When a (100) slab of orthorhombic TaPd$_2$ (Immm) (5.7-Å-thick slab) is calculated with HSE06, the WF is 4.2 eV. When trigonal BaSc$_2$S$_3$ (P$\bar{3}$m1) is calculated with optB88-vdW (remark: without LO-TO splitting), the highest phonon wavenumber at q = 0 (without LO–TO splitting) is 304 cm^-1. When a neutral vacancy on the Mg sublattice in monoclinic Mg$_2$MnSe$_3$ (Cm) (vs. pure elements, 30 atoms/cell) is calculated with PET-OMat-S (machine-learned potential) (remark: not the ground state), the formation energy E$_f$ is 3.7 eV. When a (001) slab of orthorhombic Zr$_2$BN (Cmcm) (6.4-Å-thick slab) is calculated with r2SCAN+SOC, the density of states within about 0.2 eV of the Fermi energy is 0.473 states/eV per atom. When a (010) slab of monoclinic TiTaO$_4$ (P2$_1$/c) (9.4-Å-thick slab) is calculated with HSE12s, the ionization potential is 6.4 eV. We ran r²SCAN on monoclinic Hf$_2$CoSi$_2$ (C2/m) and found that its E$_f$ is -0.8 eV per atom. We ran LDA on a (11$\bar{2}$0) slab of hexagonal CaZnGe (P$\bar{6}$m2) (4.2-Å-thick slab) and found that its WF is 3.0 eV. We ran r2SCAN+SOC on Nb substituting for Sc in orthorhombic Sc$_2$Zn$_3$In$_3$ (Pmmm) (1 of 8 replaced) and found that its substitution energy E$_{sub}$ is 1.0 eV. We ran mBEEF on Pb substituting for Zr in rhombohedral Zr$_3$O (R$\bar{3}$c) (1 of 24 replaced) (remark: doubtful: it includes the strain energy of another functional's geometry) and found that its substitution energy E$_{sub}$ is 1.1 eV. We ran HSE06 on a neutral vacancy on the Ba sublattice (6-fold site) in orthorhombic Ba$_4$BiI$_5$ (Immm) (cell size N$_{atoms}$ = 30) and found that its average nearest-neighbor outward relaxation at the defect site is 0.053 Å and its maximum displacement of a host atom from its unrelaxed position is 0.358 Å. We ran r²SCAN on a neutral Br vacancy (site 2 of 2) in KNaSr2Br6 (R3) (30-atom cell, from the pure elements) and found that its formation energy E$_f$ is 4.5 eV. When the (100) surface of PbCd4Te5 (Imm2) (6.9 Å film) is calculated with HSE12 (remark: doubtful: it includes the strain energy of another functional's geometry), the surface energy σ is 0.2 J m-2. When a neutral vacancy on the Cu sublattice in monoclinic Ca$_3$Ni$_6$Cu$_2$Al (C2/m) (vs. pure elements, 36 atoms/cell) is calculated with PET-MAD-S 1.6 (machine-learned potential), the formation energy E$_f$ is 1.3 eV. We ran HISS on a (100) slab of tetragonal Zr$_2$AuGe$_2$ (P4/mbm) (10.2-Å-thick slab) and found that its WF is 3.6 eV. When hexagonal Mn$_4$AuC$_2$As (P$\bar{6}$m2) is calculated with r2SCAN+rVV10, the density of states within about 0.4 eV of the Fermi energy is 0.417 states/eV per atom, the electron spin polarization in an energy window around E$_F$ is -15.50 % and the maximum local spin moment is 2.711 μ_B. When Ta16Cu2Au2AlGa3 (I422) is calculated with PET-MAD-S 1.6 (machine-learned potential), the isotropic shear modulus μ (Hill approximation) is 101.5 GPa, the polycrystalline Young's modulus (Hill) is 259.3 GPa, the maximum zone-centre vibrational frequency of the computational cell is 393.9 cm^-1, the enthalpy of mixing ΔH$_{mix}$ from the P422 end members Ta$_8$CuAuGa$_2$ and Ta$_8$CuAuAl$_2$ is 3.339 meV/atom, the polycrystalline Poisson's ratio ν (Hill average) is 0.277 and the longitudinal sound velocity v$_l$ (polycrystalline) is 4.694 km/s. When an ultrathin sheet of monoclinic PbGe$_2$Br$_6$ (C2/m) (1 monolayer) is calculated with HISS, the calculated direct gap E$_g$,dir is 3.860 eV and the harmonic mean of the directional hole effective masses is 1.301 m_0. When rhombohedral Ta$_2$W$_2$Mo (R$\bar{3}$m) is calculated with EAM (force field) (remark: without LO-TO splitting), the highest phonon wavenumber at q = 0 (without LO–TO splitting) is 214 cm^-1. We ran PBEsol on a neutral vacancy on the Al sublattice in trigonal La$_3$CoAl$_3$Sn$_2$ (P31m) (vs. pure elements, 27 atoms/cell) and found that its formation energy E$_f$ is 1.5 eV. We ran PBEsol on Cl substituting for Te (site 2 of 4) in monoclinic Cd$_3$Hg$_3$S$_2$Te$_4$ (Pm) (1 of 8 replaced) and found that its substitution energy E$_{sub}$ is -0.3 eV. When Al substituting for Co in rhombohedral CoAuSn$_6$ (R$\bar{3}$) (1 of 4 replaced) is calculated with r2SCAN+rVV10 (remark: doubtful), the substitution energy E$_{sub}$ is 0.4 eV. When a neutral Zn vacancy in Y3AuZn2 (P4/mmm) (24-atom cell) is calculated with mBEEF, the density of states within about 0.4 eV of the Fermi energy is 0.716 states/eV per atom. When orthorhombic PbSbO$_2$I (Cmcm) is calculated with LDA, the E$_f$ is -1.3 eV per atom. We ran HSE06 on orthorhombic ordered Cd$_{0.5}$Zn$_{0.5}$Se (Pmn2$_1$) and found that its atomic volume is 26 A^3/atom.